Q: What does r²SCAN+rVV10 with HSE06 band edges give for substitutional Si on the S site in wurtzite cadmium monosulfide (with the pure elements as reservoirs) (remark: not checked against measurements)?
A: The formation energy (EF = Eg/2) is 4.52 eV and the q minimizing the formation energy E_f(q) at EF = Eg/2 above the VBM is 0.00 e.

Q: What does r²SCAN-D4//ωB97X-D3(BJ) give for the process e⁻ + Ni(C2H4)(CO)3 → Ni(C2H4)(CO)2⁻ + CO (DEA, gas phase) (remark: not checked against measurements; the double hybrid and the other functionals disagree)?
A: The reaction threshold energy from thermochemistry at 0 K is 0.39 eV.

Task: estimate the ωB97X-D3(BJ) result for gaseous CH2FCl (name: chlorofluoromethane).
Answer: H–C–H interatomic angle 112 °

Q: What does r²SCAN+SOC + Boltzmann transport with a constant relaxation time give for orthorhombic Au3Y (Pmmn) (r2SCAN structure, axes a < c < b) (remark: the same calculation in r2SCAN missed its lab check on Hall coefficients for a constant mean free path; the mean Hall coefficient's sign depends on the scattering that is assumed)?
A: The ordinary RH at 295 K (H ∥ a, low-field limit, negative if electron-like) is -4.58 ×10⁻¹⁰ m³/C, the weak-field ordinary Hall coefficient at 295 K with the magnetic field along the b axis is -3.81 ×10⁻¹⁰ m³/C, the ordinary Hall coefficient R0 in the low-field limit (T = 295 K, H ∥ c, negative for electrons) is 0.953 ×10⁻¹⁰ m³/C and the ordinary Hall effect (OHE) coefficient averaged over orientations at 295 K (weak field, negative for electrons) is -2.48 ×10⁻¹⁰ m³/C.

Task: estimate the r²SCAN on r²SCAN+rVV10 geometries result for a surface Al atom (bonded to 5 O; 0.4 Å below the surface's top heavy atom; one of 10 alike) of clean α-Al2O3(1-102).
Answer: initial-state Bader charge of Al (no core hole) 2.49 e and Al Bader charge (core-hole state, incl. hole charge) 2.90 e

Task: estimate the DFT (PBEsol) result for Ruddlesden-Popper Sr2TiO4 with 2 La_Sr + 2 Na_Sr in a supercell of 4 formula units (lowest arrangement found, stress-free, space group Cmm2, the ideal Ruddlesden-Popper cell's axes a ≤ b) (remark: not checked against measurements).
Answer: lattice parameter a 3.841 Å, lattice parameter b 3.843 Å, c-axis length 12.491 Å, volume per f.u. 92.20 Å³ and average inter-octahedral bond angle at the shared anions 168.3 °

Q: What does HSE06 on r²SCAN geometries give for an O atom (bonded to 1 Ga and 2 Zn at 1.80 to 1.97 Å) in amorphous InGaZnO4 generated with a cooling rate of 270 K/ps (defect-free, quenched sample 3) (remark: such values missed their lab check; a learned potential made the glass)?
A: The ¹⁷O C_Q is 4.25 MHz.

Q: What does r²SCAN+rVV10 give for the reaction HfCp(NMe2)3 → C11H22HfN3* + H* (by C-H scission; HfCp(NMe2)3 = (cyclopentadienyl)tris(dimethylamido)hafnium) at a full inhibitor layer of iodoethane (bound by EtI → C2H5* + I*; 2.7 per nm²), less one molecule per cell, on clean (111) facet of Cu (1.48 nm² cell)?
A: The C–H distance between the reacting atoms in the transition state is 1.78 Å, the H–Cu distance between the reacting atoms in the transition state is 1.78 Å and the C–Cu distance between the reacting atoms in the transition state is 3.03 Å.

Q: What does HSE06 ΔSCF on r²SCAN geometries give for a C–Cu defect pair (C(O)–Cu(i)) in quartz (silicon(IV) oxide) (P3221) (charge -1, atom: Cu with 2 O at 1.79 to 1.87 Å, part of the defect) (remark: such values missed their lab check, which had only other elements)?
A: The Cu 2p core-level binding energy shift relative to interstitial Cu in charge state +1 is -2.45 eV.

Q: What does hybrid DFT (HSE06) give for interstitial carbon near the 4H-SiC(1-100)/SiO2 interface (3.9 Å into the 4H-SiC from interface 1, bonded to 1 C + 2 Si at charge +2, bonded to 1 C + 3 Si at charge -2) (remark: one site in one model; this method missed its lab check)?
A: The Fermi contact term of the C-13 hyperfine interaction on the highest-spin-density atom, charge state -1 is 70.7 MHz.

Task: estimate the optB88-vdW//rev-vdW-DF2 result for the surface reaction MoO(NH2)Cl2(ads) → MoO(NH)Cl2(ads) + H(ads) on the Mo/N-terminated (001) plane of β-Mo2N (remark: this method puts whole depositions too far uphill).
Answer: ΔE_rxn (species adsorbed separately) 0.20 eV

Q: What does TASK give for a regular Si-Si bond with added 2 H near the interface of SiO2 on Si(001) (model 2) (1.9 Å into the Si from interface 1) (remark: one site in one model; shallow levels aren't counted; the defect moves or rebonds away from this site)?
A: The stable charge q for EV ≤ EF ≤ EC of Si is 0.00 e.

Q: What does HISS give for chlorine substituting for oxygen in amorphous indium zinc oxide with In:Zn = 1:1 (at an O site originally bonded to In at 2.08 Å, In at 2.12 Å, In at 2.15 Å) (remark: a learned potential made the glass; not checked against measurements; one site in one model; may include the glass's own relaxation; includes a lasting rearrangement of the glass)?
A: The trap depth Ec − Et (+/-) is -0.33 eV.

Q: What does r²SCAN+rVV10 give for wurtzite GaN with Zn on 16.7% of the cation sites and Ti on 16.7% of the cation sites ((0001) film at 0% biaxial strain, one quasi-random Ga32Zn8Ti8N48 cell) (remark: not checked against measurements)?
A: The thickness-mode electromechanical coupling coefficient kt² is 2.5 %.

Q: What does PBEsol (partly with r²SCAN force constants) + T-matrix and Boltzmann transport give for C on a lattice site in elemental silicon (neutral) (remark: the same calculation in r2SCAN missed its lab check)?
A: The lattice heat conductivity for 1 × 10¹⁷ defects per cubic centimetre at 300 K is 131 W/m·K, the lattice thermal conductivity at 300 K for a defect concentration of 1 × 10¹⁸ cm⁻³ is 131 W/m·K, the 300 K lattice thermal conductivity at a defect density of 1E19 cm-3 is 126 W/m·K, the phonon thermal conductivity at 300 K and a defect density of 1 × 10²⁰ cm⁻³ is 99.5 W/m·K and the lattice thermal conductivity (LTC) with 1 × 10^21 defects/cm^3 at T = 300 K is 57.0 W/m·K.

Q: What does a collision-limit estimate on ωB97M(2)//PBE0-D3(BJ) give for the gas-phase reaction BiBr3 → BiBr2 + Br (remark: not checked against measurements)?
A: The log10 of the upper limit to the high-pressure-limit rate constant (s⁻¹) at 200 °C is -9.9, the log10 of the upper limit to the high-pressure-limit rate constant (s⁻¹) at 300 °C is -5.2 and the log10 of the upper limit to the high-pressure-limit rate constant (s⁻¹) at 400 °C is -1.9.

Q: What does LAK on r²SCAN geometries give for an O atom (bonded to 1 In and 3 Zn; 3.99 Å from the defect) at an O vacancy (charge +2; the missing O was bonded to 1 In, 1 Ga and 1 Zn; nearest metals Ga at 1.9 Å, In at 2.1 Å, Zn at 2.3 Å, Zn at 3.2 Å and Zn at 3.3 Å) in In-Ga-Zn oxide (amorphous, 1:1:4 metal atomic ratio) (remark: such values missed their lab check; a learned potential made the glass; includes a lasting rearrangement of the glass)?
A: The ¹⁷O C_Q is 2.93 MHz.

Q: What does r²SCAN-D4//PBE0-D3(BJ) give for the gas-phase reaction GaHMe2 → GaHMe + Me (remark: not checked against measurements)?
A: The bond-breaking enthalpy at 298 K is 293.4 kJ mol⁻¹.

Q: What does LAK on r²SCAN geometries give for H-substituted In2O3 (Ia-3, 4.17% of the O sublattice, dopant concentration 1.9×10²¹ cm⁻³) (periodic array of neutral dopants, at the undoped r2SCAN lattice, no spin-orbit coupling) (remark: not checked against measurements)?
A: The ratio of doped to pristine band group velocity at the Fermi level, with supercell folding corrected for is 0.83, the unfolded spectral weight at the Fermi level is 82 %, the fraction of the band's weight on hydrogen at the Fermi surface is 1.0 % and the projected weight of the undoped band on the atom to be replaced, at the Fermi surface is 1.9 %.

Task: estimate the scalar-relativistic r²SCAN result for the niobium–hafnium neutral-atom pair in isolation (lowest electronic state found, spin-unrestricted).
Answer: ⟨S²⟩ at 1.4 Å 0.75, ⟨S²⟩ at 1.5 Å 0.75, ⟨S²⟩ at 1.6 Å 0.76, ⟨S²⟩ at 1.8 Å 1.76, ⟨S²⟩ at 2 Å 3.80 and ⟨S²⟩ at 2.2 Å 3.91

Task: estimate the ωB97M-V//r²SCAN+rVV10 result for the reaction MoCl5 → MoCl4* + Cl* on hydroxylated monoclinic ZrO2(-111), with 4.5 bridging OH per nm² (1.33 nm² cell) (remark: not checked against measurements; other bonds change too).
Answer: ΔEr for forming the adsorbed products from the non-interacting reactants -4.02 eV

Task: estimate the r²SCAN+rVV10 result for wurtzite AlN with Mg on 25% of the cation sites and Ta on 12.5% of the cation sites ((0001) film at +3% biaxial strain, one quasi-random Al30Mg12Ta6N48 cell) (remark: this method missed its lab check; functionals disagree widely).
Answer: thickness-mode electromechanical coupling coefficient kt² 42.1 %

Q: What does LAK + Boltzmann transport with a constant mean free path give for hexagonal ReSiZr (P-62m) (r2SCAN structure) (remark: the same calculation in r2SCAN missed its lab check; so anisotropic that a polycrystal's value can lie far from the mean)?
A: The Hall carrier density at 295 K from the absolute value of the average Hall coefficient is 0.336 ×10²² cm⁻³ and the μ_Hall/ℓ (T = 295 K, MFP ℓ in nm) is 4.98 cm²/(V s).

Q: What does hybrid DFT (HSE06) give for a-HfO2/a-InGa3Zn2O8 interface with a nearby oxygen vacancy (5.0 Å into the amorphous InGa3Zn2O8 from interface 2, at a site bonded to 2 Ga + 1 In) (remark: one site in one model; a nearby site is lower; a lower state of another sort isn't counted; includes a wider rearrangement of the stack; not converged with the cell's size; a lower structure may be missing; this method missed its lab check)?
A: The defect effective U parameter centered on charge state +1 is -2.33 eV.

Q: What does r²SCAN+rVV10//rev-vdW-DF2 give for atomic Ru adsorbed on Ru(0001) precovered with 5.9 N per nm² (1.02 nm² cell) (remark: the same calculation in rev-vdW-DF2 missed its lab check on clean surfaces)?
A: The E_form relative to bulk Ru is 1.81 eV and the ΔΔE_ads vs. clean surface (positive = weaker binding) is 0.43 eV.

Task: estimate the RPBE//rev-vdW-DF2 result for the reaction Al(CH3CH(CH2)CH3)2(hfac)* → Al(CH3CH(CH2)CH3)2* + hfac* on Al-terminated θ-CuAl2(001) (hfac: hexafluoroacetylacetonate) (remark: DFT didn't follow the whole path).
Answer: activation energy from the adsorbed reactant 0.77 eV and apparent activation energy relative to the gas-phase reactant 0.34 eV

Q: What does r²SCAN+rVV10 give for Li-Si co-doped wurtzite GaN with 2.08% Li and 4.17% Si on the cation sites (stress-free, one quasi-random Ga45Si2LiN48 cell, single domain)?
A: The clamped-ion contribution to the piezoelectric constant e33 is -0.84 C/m², the piezoelectric tensor component e33, internal-displacement contribution is 1.64 C/m² and the C33 at fixed internal atomic coordinates is 468 GPa.

Q: What does HSE06 (relaxed in HSE06) + transition-state theory with r²SCAN prefactors give for an O vacancy holding two H in amorphous In-Ga oxide (In:Ga = 1:2) (mean over sites) (remark: a learned potential made the glass; not checked against measurements; a larger cell would probably lower r2SCAN's barrier at some sites)?
A: The log10 rate constant (s⁻¹) for the lowest-barrier conversion of two metal-bound H into one metal-bound H and a hydroxyl, q = 0, T = 100 °C is -3.2, the log10 rate constant (s⁻¹) for the lowest-barrier conversion of two metal-bound H into one metal-bound H and a hydroxyl, q = 0, T = 250 °C is 1.5 and the log10 rate constant (s⁻¹) for the lowest-barrier conversion of two metal-bound H into one metal-bound H and a hydroxyl, q = 0, T = 400 °C is 4.1.

Task: estimate the r²SCAN + Landauer transport result for Mn substituting for Al at the Σ3 (111)[1-10] symmetric tilt grain boundary in CsCl-type NiAl (1.76 solute atoms per nm²) (remark: this method missed its lab check on pure metals' clean boundaries; what a magnetic solute adds depends strongly on the functional; may not be converged).
Answer: RA of the spin-up channel alone 1.45 fΩ m² and spin-down resistance-area product 1.84 fΩ m²

Task: estimate the r²SCAN-D4//ωB97X-D3(BJ) result for gaseous RuHCl2⁻ (triplet, anion of: dichlorohydridoruthenium) (remark: the singlet is spin-contaminated, so the true gap is probably about twice this).
Answer: singlet–triplet splitting ΔEST (singlet minus triplet, no ZPE) 0.32 eV

Task: estimate the ωB97M-V//ωB97X-D3(BJ) result for gaseous MoO2I (name: iododioxomolybdenum).
Answer: Mo-centred 4d character of the orbital holding the additional electron in the structurally relaxed anion 62 %, O-centred 2p character of the orbital holding the additional electron in the structurally relaxed anion 20 %, I-centred 5p character of the orbital holding the additional electron in the structurally relaxed anion 12 %, added-electron orbital character not attributable to occupied free-atom shells (geometry-optimized anion) 6 % and rms radius of the added electron's orbital at the anion equilibrium geometry 1.7 Å

Task: estimate the HSE06 on r²SCAN geometries result for an O atom (bonded to 3 In; 2.04 Å from the defect) at interstitial H (charge -1; as a hydroxyl; nearest metals In at 2.7 Å, In at 2.7 Å, In at 2.8 Å, In at 3.0 Å and In at 3.1 Å) in In2O3 in the amorphous phase (remark: such values missed their lab check; a learned potential made the glass; it may ionize in a larger cell; metals trap two of the electrons, and in HSE06 such forms are almost never as stable as charge +1).
Answer: ¹⁷O C_Q 4.30 MHz